Calculated properties

P randomly substituted for Si in CoSi [P2₁3] (12.0 defects per 100 lattice sites, i.e. 24% of the Si sublattice) was studied in DFT-PBEsol, where its typical nearest-neighbour P–P separation equals 2.78 angstrom, its typical separation of P from its nearest Si neighbour equals 2.70 angstrom, its typical separation of P from its nearest Co neighbour equals 2.26 angstrom, its typical nearest-neighbour Si–Si separation equals 2.67 angstrom, its typical separation of Si from its nearest Co neighbour equals 2.31 angstrom and its typical nearest-neighbour Co–Co separation equals 2.65 angstrom. Within DFT-PBEsol, P randomly substituted for Si in NiSi [Pnma] (6.2 defects per 100 lattice sites, i.e. 12% of the Si sublattice) is found to have a typical nearest-neighbour P–P separation of 3.19 angstrom, a typical separation of P from its nearest Si neighbour of 2.65 angstrom, a typical separation of P from its nearest Ni neighbour of 2.21 angstrom, a typical nearest-neighbour Si–Si separation of 2.64 angstrom, a typical separation of Si from its nearest Ni neighbour of 2.27 angstrom and a typical nearest-neighbour Ni–Ni separation of 2.63 angstrom.